First-principles data

formula & system & method & remark & result \\
\hline
the gas-phase ion-pair formation e⁻ + InH2(SMe) → InH2⁺ + SMe⁻ + e⁻ & - & CCSD(T)//ωB97X-D3(BJ) & not checked against measurements & thermodynamic energy threshold E_thr at 0 K 8.00 eV \\
a-InGaZnO (In:Ga:Zn = 1:3:2) & H atom (of a hydroxyl; nearest O at 0.994 and 1.71 Å; its O has Ga at 1.84 Å (which has 4 O), Zn at 2.15 Å (4 O), In at 2.64 Å (5 O)) at interstitial H (charge -1; as a hydroxyl; nearest metals Ga at 2.3 Å, Zn at 2.6 Å, Ga at 2.7 Å, Zn at 2.9 Å and Zn at 3.3 Å) & HSE06 on r2SCAN geometries & such values missed their lab check, which had only other elements; a learned potential made the glass; metals trap two of the electrons, and in HSE06 such forms are almost never as stable as charge +1 & electric quadrupole coupling constant C_Q of the ²H nucleus 0.212 MHz; asymmetry parameter η of the electric field gradient tensor 0.14 \\
Si-rich hydrogenated amorphous silicon nitride (a-SiN:H, 13 at.% H, Si52N56H16 supercell) & reaction Si-N + NH3 → Si-NH2 + H-N of one molecule with one Si-N bond, at one 1.78 Å bond picked as typical, with the attacked Si bonded to 3 N and 1 Si, and the leaving N to 3 Si at angles of 116° and 122° to the bond, in the product & r2SCAN+rVV10 & the glass is a bond-switching model; the attacked bond doesn't fully break & r(Si_attacked–N_leaving) 2.03 Å; d(Si–N) between the attacked atom and the N from the molecule 1.87 Å; r(N_mol···H_transferred) 2.13 Å; distance between the leaving N and the transferred H 1.03 Å \\
HNMe2 adsorbed on α-cristobalite SiO2(101) with 2.4 OSiMe3 and 2.4 OH per nm² & coverage 0.61 per nm², intact & RPA@PBEsol//r2SCAN+rVV10 & not checked against measurements; distant slab atoms move, so it may depend on the cell's size; one of several forms of this termination & electronic adsorption energy ΔE_ads, exothermic negative -0.47 eV \\
clean copper (100) surface & ordered monolayer of the thiol C11H24OS (R-SH → RS* + ½ H2, R = 11-hydroxyundecyl), Γ = 5.26 molecules nm⁻², 2/cell & rev-vdW-DF2 & without the metal adatoms that real thiolates bind & count of tail torsion angles in the gauche state 0 per cell; mean number of surface anchoring bonds 4 per molecule; bond length ⟨r(S_mol–Cu_surf)⟩ 2.42 Å \\
amorphous InGaZnO4 quenched at 270 K/ps & O atom (bonded to 2 Ga and 1 Zn; 3.24 Å from the defect) at an O vacancy holding one H (charge -1; as H on metal; the missing O was bonded to 2 In and 1 Ga; nearest metals Zn at 1.7 Å, In at 2.0 Å, In at 2.5 Å, Zn at 3.0 Å and Ga at 3.5 Å) & LAK on r2SCAN geometries & such values missed their lab check; a learned potential made the glass; it may ionize in a larger cell; metals trap two of the electrons, and in HSE06 such forms are almost never as stable as charge +1 & ¹⁷O quadrupole coupling C_Q (eQV_zz/h) 5.06 MHz \\
[Pd(OH)6]2- in aqueous media & octahedral structure, 2S + 1 = 1 & B3LYP-D4/C-PCM with no outer waters & - & highest normal-mode frequency (harmonic) 3770 cm⁻¹ \\
acid dissociation [MoO3(OH)]⁻ ⇌ [MoO4]²⁻ + H⁺ in aqueous solution & - & PBE0-D3(BJ)/SMD//B3LYP-D4 with no outer waters and a literature proton hydration energy & the same calculation in ωB97M-V/SMD missed its lab check; the method's mean absolute error on like measurements is 4.1 log units & pK_a at 25 °C 11.3 \\
reaction Rh(acac)3* → Rh(CH3C(O)CHC(CH2)O)(acac)2* + H* on Rh(111) precovered with 23.5 B per nm² & 1.57 nm² cell, acac: acetylacetonate & r2SCAN+rVV10//rev-vdW-DF2 & the same calculation in rev-vdW-DF2 missed its lab check on clean surfaces' barriers; the surface itself rearranges; the layer rearranges into a higher form than its reference, and a lower one may exist; the layer has a lower arrangement that the search missed; the search may have missed a lower arrangement of the layer; the slab's lower magnetic state isn't used & E_TS − E(separately adsorbed products) 4.05 eV \\
hydroxylated monoclinic ZrO2(-111), with 4.5 bridging OH per nm² & reaction Ru(EtCp)2 → Ru(EtCp)* + EtCp* (Ru(EtCp)2 = bis(ethylcyclopentadienyl)ruthenium), 1.33 nm² cell & r2SCAN+rVV10 & this method missed its lab check on barriers; the saddle may be that of another motion & activation barrier from the adsorbed state 2.46 eV; apparent activation energy relative to the separated reactants 1.37 eV \\
the reaction Al(CH3)2* → Al(CH3)* + CH3* on Mo(110) & - & optB88-vdW//rev-vdW-DF2 & this method puts whole depositions too far uphill & reaction energy with each species adsorbed separately -0.63 eV \\
Al-substituted rutile TiO2 (16-f.u. supercell, 2 Al_Ti, 1 oxygen vacancy) & monodomain (001) epilayer, +2% biaxial strain, most stable arrangement identified, sp. gr. Cm, ideal rutile crystal axes a ≤ b, constant-strain conditions at 0 K & r2SCAN+rVV10 with PBEsol's Born charges and ε∞ & this method missed its lab check; the rutile cell can't hold a distortion that may lower it; a very soft mode makes the permittivity uncertain normal to the film; the cell is polar, so this may be a frozen ferroelectric's response; undoped rutile TiO2 comes out much too soft & ⟨ε_s⟩ 251; static dielectric constant ε_s normal to the film plane 520; static κ along the a axis 117; static κ along the b axis 117; static dielectric constant along c 520 \\